Q: What does r2SCAN meta-GGA give for an O atom (bonded to 2 In, 1 Ga and 1 Zn; 3.34 Å from the defect) at interstitial H (charge -1; as a hydroxyl; nearest metals Zn at 2.3 Å, In at 2.5 Å, In at 2.6 Å, In at 2.6 Å and In at 2.8 Å) in amorphous multicomponent oxide with In, Ga and Zn cations in a mole ratio of 4:1:1 (remark: such values missed their lab check; a learned potential made the glass; it may ionize in a larger cell; metals trap two of the electrons, and in HSE06 such forms are almost never as stable as charge +1)?
A: The quadrupole coupling C_Q of ¹⁷O is -2.23 MHz and the field-gradient asymmetry η is 0.39.

Task: estimate the rev-vdW-DF2//r²SCAN+rVV10 result for the reaction O-H* + RuO4 → O* and (RuO4·H)* on a-WO3 surface (4.1 OH nm⁻²) representing the native oxide of tungsten (supercell area of 1.46 nm²) (remark: r2SCAN+rVV10 missed its lab check on barriers; one patch of a glass that a learned potential made).
Answer: activation barrier (from the adsorbed state) 1.19 eV and transition-state energy (relative to the separated reactants) 0.70 eV

Task: estimate the PBE0-D3(BJ)//ωB97X-D3(BJ) result for the gas-phase DEA reaction BFCl + e⁻ → BF + Cl⁻ (remark: not checked against measurements).
Answer: thermochemical threshold energy at 0 K -0.36 eV

Q: What does HISS give for N on O's site in amorphous In-Zn oxide (In:Zn = 1:2) (mean over sites) (remark: a learned potential made the glass; not checked against measurements, and a related check on crystals missed)?
A: The transition level below conduction band (+1/-1) is 0.90 eV and the transition level above valence band (+1/-1) is 2.07 eV.